Relaxed structures from a DFT study of one Ti atom on free-standing pristine monolayer 1H-WSe2, at 2% biaxial tension

They can include metastable forms and reference structures, such as a clean host or a free molecule. Learned potentials proposed many of the starting structures, and made any amorphous part.

A slab (Se54TiW27, net moment 2 μB), relaxed in r2SCAN+rVV10:
82
Lattice="15.1432 8.743 0 -15.1432 8.743 0 0 0 17" pbc="T T F"
Se -1.666 1.023 6.108
Se 1.695 1.023 6.108
Se -6.718 3.897 6.132
Se -3.358 3.896 6.133
Se 0.014 3.91 6.129
Se 3.387 3.897 6.133
Se 6.747 3.897 6.133
Se -8.398 6.807 6.135
Se -5.035 6.816 6.132
Se -1.669 6.819 6.138
Se 1.698 6.819 6.139
Se 5.065 6.816 6.132
Se 8.427 6.807 6.135
Se -10.085 9.725 6.129
Se -6.715 9.726 6.139
Se 6.744 9.726 6.139
Se 10.114 9.725 6.129
Se 5.053 12.635 6.149
Se -3.375 15.503 6.123
Se 3.404 15.503 6.121
Se -3.346 9.74 6.151
Se 0.014 9.741 6.155
Se 3.374 9.74 6.15
Se -5.024 12.635 6.15
Se 0.014 15.526 6.204
Se -1.591 12.701 6.28
Se 1.62 12.702 6.28
W -13.416 7.827 7.716
W 13.445 7.828 7.718
W -3.357 1.952 7.774
W 0.014 1.976 7.771
W -8.396 4.863 7.781
W -5.038 4.873 7.775
W -1.67 4.869 7.775
W 1.699 4.869 7.776
W 5.066 4.874 7.775
W 8.425 4.863 7.781
W -10.086 7.782 7.77
W -6.719 7.78 7.778
W -3.358 7.782 7.781
W 0.014 7.786 7.786
W 3.387 7.782 7.781
W 6.748 7.779 7.779
W 10.114 7.782 7.771
W -11.757 10.696 7.774
W -8.403 10.696 7.776
W -5.041 10.697 7.792
W -1.67 10.674 7.814
W 1.699 10.674 7.814
W 5.069 10.697 7.791
W 8.433 10.697 7.776
W -3.378 13.607 7.824
W 3.408 13.607 7.823
W 0.014 13.734 8.038
Se -6.711 3.896 9.42
Se -3.358 3.902 9.414
Se 0.014 3.911 9.42
Se 3.387 3.902 9.415
Se 6.739 3.896 9.42
Se -11.788 6.828 9.417
Se -8.406 6.811 9.419
Se -5.04 6.81 9.422
Se -1.673 6.808 9.421
Se 1.702 6.808 9.421
Se 5.069 6.811 9.423
Se 8.435 6.811 9.42
Se 11.817 6.829 9.417
Se -10.075 9.721 9.417
Se -6.728 9.72 9.423
Se -3.37 9.708 9.439
Se 3.399 9.708 9.439
Se 6.756 9.72 9.423
Se 10.104 9.721 9.418
Se -5.065 12.631 9.448
Se 5.094 12.631 9.448
Se -1.668 1.019 9.461
Se 1.697 1.018 9.459
Se 0.015 9.707 9.454
Se -1.751 12.584 9.484
Se 1.78 12.584 9.483
Ti 0.016 16.532 9.71
Se 0.016 14.598 10.892

A slab (Se54TiW27, net moment 2 μB), relaxed in r2SCAN+rVV10:
82
Lattice="15.1432 8.743 0 -15.1432 8.743 0 0 0 17" pbc="T T F"
Se 1.77 1.189 6.373
Se 6.752 3.922 6.435
Se 3.413 3.989 6.437
Se -8.326 6.759 6.429
Se -10.021 9.732 6.423
Se -6.687 9.694 6.439
Se 3.486 15.47 6.404
Se -3.326 3.799 6.546
Se 0.009 3.9 6.501
Se -4.998 6.747 6.47
Se -1.654 6.778 6.501
Se 1.687 6.847 6.477
Se 8.381 6.817 6.498
Se 5.037 6.878 6.461
Se -3.35 9.693 6.474
Se 0.022 9.755 6.538
Se 3.342 9.79 6.531
Se 6.736 9.757 6.509
Se -5.041 12.621 6.521
Se 5.03 12.642 6.546
Se 8.446 12.6 6.513
Se 10.134 9.696 6.58
Se -3.428 15.486 6.581
Se -1.672 12.677 6.663
Se 1.58 12.736 6.673
Se 13.514 9.576 6.755
Se 0.013 15.663 7.123
W -12.989 8.113 8.005
W 3.46 2.046 8.066
W -8.375 4.87 8.137
W 1.711 4.907 8.117
W 5.083 4.924 8.086
W 8.379 4.854 8.126
W -6.687 7.745 8.091
W -3.353 7.747 8.121
W -9.968 7.757 8.068
W 0.015 7.78 8.145
W 3.359 7.813 8.132
W 6.697 7.805 8.132
W -5.05 10.642 8.117
W -8.365 10.707 8.065
W 0.166 2.031 8.207
W -5.012 4.833 8.15
W -1.659 4.842 8.163
W 10.004 7.731 8.208
W -1.723 10.628 8.171
W 1.684 10.729 8.22
W 5.057 10.703 8.172
W 8.418 10.681 8.178
W 3.378 13.642 8.211
W 11.797 10.656 8.251
W -3.46 13.569 8.26
W 13.088 7.616 8.48
W -0.091 13.508 8.474
Ti 0.226 16.831 9.514
Se 6.712 3.882 9.74
Se 3.438 3.97 9.732
Se -10.006 9.733 9.691
Se -6.733 9.686 9.733
Se -6.711 3.895 9.796
Se -3.345 3.895 9.83
Se 0.06 3.964 9.815
Se -8.345 6.811 9.761
Se -5.029 6.787 9.765
Se -1.672 6.801 9.779
Se 1.701 6.824 9.779
Se 5.032 6.832 9.766
Se 8.288 6.775 9.799
Se -11.651 6.894 9.776
Se -3.408 9.645 9.786
Se -0.007 9.692 9.816
Se 3.38 9.722 9.817
Se 6.725 9.723 9.809
Se 10.059 9.7 9.85
Se -5.162 12.54 9.806
Se 5.091 12.655 9.806
Se -1.625 1.007 9.95
Se 1.902 1.19 9.875
Se -1.859 12.418 9.907
Se 1.745 12.624 9.938
Se 11.415 6.673 10.02
Se -0.633 14.982 10.627

A slab (Se54TiW27, net moment 2 μB), relaxed in r2SCAN+rVV10:
82
Lattice="15.1432 8.743 0 -15.1432 8.743 0 0 0 17" pbc="T T F"
Se 3.33 4.143 6.735
Se -8.223 6.668 6.735
Se -0.267 15.407 6.725
Se -1.7 6.81 6.846
Se 8.349 6.79 6.846
Se 11.66 6.766 6.85
Se 1.63 6.887 6.849
Se -3.421 9.691 6.846
Se 6.714 9.721 6.845
Se -1.787 12.571 6.85
Se 8.446 12.566 6.85
Se 1.648 1.077 6.875
Se -3.367 3.868 6.858
Se -0.029 3.925 6.865
Se 6.677 3.893 6.86
Se -5.012 6.769 6.856
Se 5.023 6.874 6.856
Se -10.14 9.706 6.883
Se -6.766 9.691 6.86
Se -0.055 9.736 6.853
Se 3.333 9.749 6.858
Se 10.07 9.683 6.853
Se 13.405 9.691 6.855
Se -5.12 12.605 6.86
Se 1.619 12.62 6.855
Se 5.052 12.611 6.865
Se 3.425 15.487 6.875
W -0.105 1.974 8.5
W 3.3 2.448 8.5
W -8.345 4.817 8.5
W -5.04 4.823 8.501
W -1.703 4.884 8.501
W 5.001 4.936 8.5
W 8.346 4.859 8.5
W 1.666 4.963 8.501
W -9.705 7.49 8.5
W -6.7 7.719 8.5
W 10.014 7.744 8.5
W 13.321 7.736 8.5
W -3.367 7.763 8.5
W -0.051 7.811 8.5
W 3.324 7.823 8.5
W 6.706 7.802 8.5
W -11.892 8.695 8.5
W 8.405 10.649 8.501
W -8.425 10.697 8.5
W -5.095 10.654 8.5
W -1.763 10.656 8.5
W 1.63 10.7 8.5
W 5.045 10.682 8.5
W 11.748 10.661 8.501
W -0.116 13.524 8.5
W 3.325 13.522 8.5
W -3.447 13.571 8.5
Ti 1.141 16.22 8.5
Se 1.648 1.077 10.125
Se -3.367 3.868 10.143
Se -0.029 3.925 10.136
Se 6.677 3.893 10.141
Se -5.012 6.769 10.145
Se 5.023 6.874 10.145
Se -10.14 9.707 10.117
Se -6.766 9.692 10.141
Se -0.055 9.736 10.148
Se 3.333 9.749 10.142
Se 10.07 9.683 10.148
Se 13.405 9.691 10.146
Se -5.12 12.605 10.14
Se 1.619 12.62 10.145
Se 5.051 12.611 10.136
Se 3.425 15.487 10.125
Se -1.7 6.81 10.155
Se 8.349 6.79 10.155
Se 11.66 6.766 10.151
Se 1.63 6.888 10.152
Se -3.421 9.691 10.155
Se 6.714 9.721 10.155
Se -1.787 12.571 10.151
Se 8.446 12.566 10.151
Se 3.33 4.143 10.266
Se -8.223 6.668 10.266
Se -0.266 15.408 10.275

A slab (Se54TiW27, net moment 2 μB), relaxed in r2SCAN+rVV10:
82
Lattice="15.1432 8.743 0 -15.1432 8.743 0 0 0 17" pbc="T T F"
Se 0.002 14.605 6.106
Ti 0 16.537 7.291
Se -1.681 1.024 7.541
Se 1.682 1.024 7.541
Se 0 9.716 7.546
Se -1.765 12.593 7.519
Se 1.765 12.593 7.519
Se -6.725 3.904 7.581
Se -3.373 3.909 7.586
Se 0 3.918 7.581
Se 3.373 3.909 7.586
Se 6.726 3.904 7.58
Se -11.804 6.836 7.586
Se -8.421 6.819 7.582
Se -5.054 6.818 7.578
Se -1.687 6.816 7.579
Se 1.688 6.816 7.579
Se 5.055 6.818 7.578
Se 8.422 6.819 7.582
Se 11.805 6.836 7.586
Se -10.09 9.728 7.584
Se -6.742 9.728 7.578
Se -3.384 9.717 7.562
Se 3.385 9.716 7.562
Se 6.743 9.728 7.578
Se 10.09 9.728 7.584
Se -5.079 12.639 7.554
Se 5.08 12.639 7.554
W 0.001 13.743 8.966
W -3.371 1.96 9.227
W 0 1.983 9.23
W 3.372 1.96 9.227
W -8.41 4.871 9.22
W -5.051 4.881 9.225
W -1.684 4.877 9.224
W 1.685 4.876 9.224
W 5.052 4.881 9.225
W 8.411 4.871 9.22
W -10.1 7.79 9.231
W -6.733 7.787 9.222
W -3.372 7.79 9.219
W 0 7.794 9.214
W 3.373 7.79 9.219
W 6.734 7.787 9.223
W 10.101 7.79 9.231
W -8.418 10.704 9.225
W -5.055 10.705 9.209
W -1.684 10.683 9.187
W 1.685 10.682 9.187
W 5.056 10.705 9.21
W 8.419 10.704 9.225
W -3.393 13.615 9.179
W 3.393 13.615 9.179
W -13.432 7.834 9.286
W 13.433 7.834 9.286
Se -1.606 12.709 10.722
Se 1.606 12.709 10.722
Se -3.36 9.748 10.85
Se 0 9.749 10.845
Se 0.001 15.533 10.801
Se -1.679 1.031 10.894
Se 1.68 1.031 10.894
Se -6.731 3.905 10.869
Se -3.372 3.904 10.867
Se 0 3.917 10.871
Se 3.373 3.904 10.868
Se 6.732 3.905 10.869
Se -8.412 6.814 10.866
Se -5.05 6.824 10.869
Se -1.683 6.826 10.861
Se 1.684 6.826 10.861
Se 5.05 6.824 10.869
Se 8.413 6.814 10.866
Se -10.099 9.733 10.872
Se -6.729 9.734 10.862
Se 3.361 9.747 10.85
Se 6.73 9.734 10.862
Se 10.1 9.733 10.872
Se -5.039 12.642 10.852
Se 5.04 12.642 10.852
Se -3.389 15.511 10.88
Se 3.389 15.51 10.88
